{"compound": "Hf3ZrN4", "space_group": "C2/m", "system": "-1% biaxial strain in the (010) plane", "method": "DFT-PBE", "d_max from N to its first coordination shell [Å]": 2.308, "out-of-plane strain normal to (010) [%]": 0.737}
{"compound": "Al2InN3", "space_group": "Cm, no. 8", "system": "+3% (010) biaxial strain", "method": "DFT-PBEsol", "d_max from N to its first coordination shell [Å]": 2.196, "out-of-plane strain normal to (010) [%]": -1.806}
{"compound": "MoNb7N8", "space_group": "Pmm2, no. 25", "system": "-1.6% (010) biaxial strain", "method": "DFT-PBE", "d_max from N to its first coordination shell [Å]": 2.224, "out-of-plane strain normal to (010) [%]": 0.934}
{"compound": "YSc2N3", "space_group": "Cmcm", "system": "-2.25% uniaxial strain along [010]", "method": "DFT-PBE", "d_max from N to its first coordination shell [Å]": 2.363, "strain averaged over the two transverse directions [%]": 0.924}
{"compound": "AlBN2", "space_group": "Pmm2, no. 25", "system": "4 GPa", "method": "r2SCAN+D3(BJ)", "d_max from N to its first coordination shell [Å]": 1.732, "relative volume variation [%]": -8.862}
{"compound": "Nb3TaCN3", "space_group": "Pmm2, no. 25", "method": "DFT-PBEsol", "d_max from N to its first coordination shell [Å]": 2.271}
{"compound": "Ge3Si3N8", "space_group": "Imm2, no. 44", "system": "+1% (001) biaxial strain", "method": "DFT (r2SCAN)", "d_max from N to its first coordination shell [Å]": 1.992, "out-of-plane strain normal to (001) [%]": -0.786}
{"compound": "tantalum(V) nitride", "space_group": "Imm2, no. 44", "system": "+1.5% (001) biaxial strain", "method": "DFT (r2SCAN)", "d_max from N to its first coordination shell [Å]": 2.362, "out-of-plane strain normal to (001) [%]": -0.630}
{"compound": "ScInAlN3", "space_group": "Cm", "system": "-2.4% biaxial strain in the (001) plane", "method": "DFT-PBEsol", "d_max from N to its first coordination shell [Å]": 2.169, "out-of-plane strain normal to (001) [%]": 2.578}
{"compound": "W2VTa3N6", "space_group": "Pmm2, no. 25", "system": "-1.5% (001) biaxial strain", "method": "DFT (r2SCAN)", "d_max from N to its first coordination shell [Å]": 2.208, "out-of-plane strain normal to (001) [%]": 0.910}
{"compound": "Zr3Hf3CN5", "space_group": "Cm, no. 8", "system": "+2% strain applied along the [100] axis", "method": "DFT-PBE", "d_max from N to its first coordination shell [Å]": 2.374, "strain averaged over the two transverse directions [%]": -0.481}
{"compound": "AlB3N4", "space_group": "Imm2, no. 44", "system": "2 GPa", "method": "PBE+D3(BJ)", "d_max from N to its first coordination shell [Å]": 1.565, "relative volume variation [%]": -5.490}
{"compound": "AlGa3N4", "space_group": "Cm, no. 8", "system": "+1.2% strain applied along the [001] axis", "method": "DFT-PBEsol", "d_max from N to its first coordination shell [Å]": 1.963, "strain averaged over the two transverse directions [%]": -0.288}
{"compound": "Al2ScYN4", "space_group": "Pmm2, no. 25", "system": "-2% (001) biaxial strain", "method": "DFT-PBE", "d_max from N to its first coordination shell [Å]": 2.356, "out-of-plane strain normal to (001) [%]": 0.938}
{"compound": "boron nitride", "space_group": "Fmm2, no. 42", "system": "2 GPa", "method": "rev-vdW-DF2", "d_max from N to its first coordination shell [Å]": 1.447, "relative volume variation [%]": -4.610}
{"compound": "TiHfN", "space_group": "Cmmm, no. 65", "system": "-2% strain applied along the [010] axis", "method": "DFT-PBEsol", "d_max from N to its first coordination shell [Å]": 2.188, "strain averaged over the two transverse directions [%]": 0.480}
{"compound": "Al2GaN3", "space_group": "C222, no. 21", "method": "DFT (r2SCAN)", "d_max from N to its first coordination shell [Å]": 1.953}
{"compound": "ReCsN2F2", "space_group": "C2/c, no. 15", "system": "-2% strain applied along the [100] axis", "method": "DFT-PBEsol", "d_max from N to its first coordination shell [Å]": 1.743, "strain averaged over the two transverse directions [%]": 0.495}
{"compound": "MoW2Ta2N5", "space_group": "C2, no. 5", "system": "6 GPa", "method": "DFT-PBEsol", "d_max from N to its first coordination shell [Å]": 2.207, "relative volume variation [%]": -1.509}
{"compound": "Ge2HfN4", "space_group": "Cc, no. 9", "system": "+1.5% (100) biaxial strain", "method": "DFT-PBEsol", "d_max from N to its first coordination shell [Å]": 2.079, "out-of-plane strain normal to (100) [%]": -0.883}
{"compound": "Sn3Ge2SiN8", "space_group": "Pm, no. 6", "system": "-1% (001) biaxial strain", "method": "DFT (r2SCAN)", "d_max from N to its first coordination shell [Å]": 2.085, "out-of-plane strain normal to (001) [%]": 0.975}
{"compound": "HfZr2N3", "space_group": "P2/m", "system": "+1.5% biaxial strain in the (001) plane", "method": "DFT-PBE", "d_max from N to its first coordination shell [Å]": 2.344, "out-of-plane strain normal to (001) [%]": -1.248}
{"compound": "wurtzite-derived zinc silicon nitride", "system": "-2% strain applied along the [010] axis", "method": "DFT-PBEsol", "d_max from N to its first coordination shell [Å]": 1.752, "strain averaged over the two transverse directions [%]": 0.520}
{"compound": "W3Nb2C2N3", "space_group": "Pm, no. 6", "system": "+2% (010) biaxial strain", "method": "DFT (LDA)", "d_max from N to its first coordination shell [Å]": 2.231, "out-of-plane strain normal to (010) [%]": -0.803}